DFT results

When trigonal MoTeS [P-3m1] is calculated with r²SCAN+rVV10, the crystal density is 6.45 g/cm3, the energy above the convex hull of competing phases is 82 meV/atom and the cohesion energy is 4.43 eV/atom.
We ran r²SCAN on orthorhombic Fe3NiP2 [Pmm2] and found that its crystal density is 7.21 g/cm3, its energy above the convex hull of competing phases is 17 meV/atom, its cohesion energy is 4.60 eV/atom and its N(EF) is 0.36 per eV per atom.
When In5Sb3S3 [Pmm2] is calculated with r²SCAN+rVV10, the crystal density is 4.82 g/cm3, the energy above the convex hull of competing phases is 100 meV/atom and the cohesion energy is 3.17 eV/atom.
When cubic Fe13Zn3 [Pm-3m] is calculated with r²SCAN, the crystal density is 8.01 g/cm3, the energy above the convex hull of competing phases is 30 meV/atom, the cohesion energy is 4.04 eV/atom and the N(EF) is 0.42 per eV per atom.